First-principles data

formula & symmetry & system & method & remark & formation energy [eV per atom] & experimental value \\
\hline
VHf$_2$NbO$_8$ & I$\bar{4}$ & - & r²SCAN & - & -3.26 & - \\
KLi2BN2 & I4/mmm & - & PET-OMat-S (machine-learned potential) & - & -0.77 & - \\
InGa$_2$AlP$_4$ & Cm & - & PBEsol & - & -0.37 & - \\
YBaCuFeO$_5$ & P4mm & - & PBEsol & - & -2.19 & - \\
Hf$_3$Zr$_2$TiN$_6$ & Cm & - & MACE-MPA-0 (machine-learned potential) & - & -1.78 & - \\
IrBiS & Pmn2$_1$ & - & r2SCAN+rVV10 & doubtful: it includes the strain energy of another functional's geometry & -0.34 & - \\
B32 LiCd & - & - & PBE & - & -0.26 & - \\
rock-salt InP & Fm$\bar{3}$m & - & PBE & - & 0.00 & InP (F-43m): formation enthalpy = -88.7 kJ/mol, or -0.46 eV/atom (298 K) \\
CuCl$_2$ & P2$_1$/c & - & SevenNet-0 (machine-learned potential) & doubtful: it includes the strain energy of another functional's geometry & -0.49 & CuCl2 (crII): formation enthalpy = -218 kJ/mol (298.15 K) \\
ZrTi3Si3Ge & Pm & - & PET-OMat-S (machine-learned potential) & - & -0.74 & - \\
TaSi$_3$C$_4$ & P3m1 & - & PET-OMAD-S (machine-learned potential) & - & -0.11 & - \\
In4GaAs2Sb3 & R3m & - & PET-OMAD-S (machine-learned potential) & - & -0.11 & - \\
A15 Zr$_3$Au & - & - & LDA & - & -0.41 & - \\
Li$_4$I$_3$Cl & Pm$\bar{3}$m & - & LDA & - & -1.59 & - \\
CaSrTi2O6 & P4mm & - & WC & - & -3.35 & - \\
KAgF$_2$ & P$\bar{3}$m1 & - & r²SCAN & - & -1.99 & - \\
CdMgSSe & Cm & - & PBE & - & -0.97 & - \\
SnSiGe$_2$ & R3m & - & PET-OMat-S (machine-learned potential) & - & 0.09 & - \\
Fe$_3$NiB$_4$ & Imm2 & - & PBE & doubtful: it includes the strain energy of another functional's geometry & -0.32 & - \\
WMoGe$_2$Si$_2$ & P4/mmm & - & LDA & doubtful: it includes the strain energy of another functional's geometry & -0.28 & - \\
AlGaAs$_2$ & Pm & - & PBE & doubtful: it includes the strain energy of another functional's geometry & -0.40 & - \\
ScGaP$_2$O$_8$ & P$\bar{4}$ & - & revPBE & - & -2.34 & - \\
2H delafossite CuAlO$_2$ & - & - & PW91 & - & -2.11 & - \\
B$_5$N$_2$As$_3$ & Imm2 & - & PBE & - & 0.02 & - \\
Mo$_2$N & R$\bar{3}$m & - & PET-OMAD-S (machine-learned potential) & - & -0.47 & Mo2N (phase not stated): formation enthalpy = -19.5 kcal/mol (298.15 K, combustion calorimetry) \\
LuAg$_2$GaO$_4$ & P$\bar{1}$ & ordered variant in P$\bar{1}$ & MACE-MPA-0 (machine-learned potential) & - & -1.89 & - \\
CdSc$_2$Si$_2$O$_8$ & P$\bar{3}$c1 & - & MACE-MPA-0 (machine-learned potential) & - & -2.92 & - \\
KScZr$_2$O$_6$ & P4/mmm & - & PBEsol & - & -2.92 & - \\
Li$_2$H$_2$OTe & Pm & - & PBEsol & - & -0.95 & - \\
Cu$_3$PS$_4$ & P2$_1$ & - & r²SCAN & - & -0.26 & - \\
KAl$_2$Ga & F$\bar{4}$3m & - & rVV10 & - & 0.23 & - \\
InGaSeTe & P4/mbm & - & PBEsol & doubtful: it includes the strain energy of another functional's geometry & -0.34 & - \\